{"formula": "Ca3HgCu2O6", "sg": "P2/m, no. 10", "xc": "SevenNet-0 (machine-learned potential)", "ΔHf [eV/atom]": -1.66}
{"formula": "Ba2ScTaO6", "sg": "P4/mmm", "xc": "DFT (LDA)", "ΔHf [eV/atom]": -3.77}
{"formula": "CuCl2 (copper(II) chloride)", "sg": "Fm-3m, no. 225", "observed": "CuCl2 (C2/m): formation enthalpy -220.1 kJ/mol, or -0.7604 eV/atom (298 K)", "xc": "PBE+D3(BJ)", "ΔHf [eV/atom]": -0.12}
{"formula": "GeS (germanium monosulfide)", "sg": "F-43m, no. 216", "observed": "GeS (orthorhombic, Pnma): formation enthalpy -69 kJ/mol", "xc": "DFT (PBE)", "remark": "doubtful: it includes the strain energy of another functional's geometry", "ΔHf [eV/atom]": 0.03}
{"formula": "Mo3ReS8", "sg": "P-6m2", "xc": "PBE+D3(BJ)", "ΔHf [eV/atom]": -0.86}
{"formula": "MnNiC2O6", "sg": "R-3, no. 148", "xc": "DFT (PBE)", "ΔHf [eV/atom]": -1.31}
{"formula": "FeCoPt2", "sg": "Cmmm, no. 65", "xc": "DFT (r2SCAN)", "remark": "doubtful: it includes the strain energy of another functional's geometry", "ΔHf [eV/atom]": -0.24}
{"formula": "CaCH2Se3Cl", "sg": "C2/m, no. 12", "xc": "SevenNet-0 (machine-learned potential)", "ΔHf [eV/atom]": -0.53}
{"formula": "Sn5Si3", "sg": "Cm, no. 8", "xc": "DFT (LDA)", "remark": "doubtful: it includes the strain energy of another functional's geometry", "ΔHf [eV/atom]": 0.15}
{"formula": "PrMn5Sn", "sg": "Pnma, no. 62", "xc": "DFT (PBE)", "ΔHf [eV/atom]": 0.04}
{"formula": "Sr2HfRuO6", "sg": "I4/m", "xc": "DFT (PBEsol)", "ΔHf [eV/atom]": -2.65}
{"formula": "GeSi4C", "sg": "P3m1, no. 156", "xc": "PET-OMAD-S (machine-learned potential)", "ΔHf [eV/atom]": 0.31}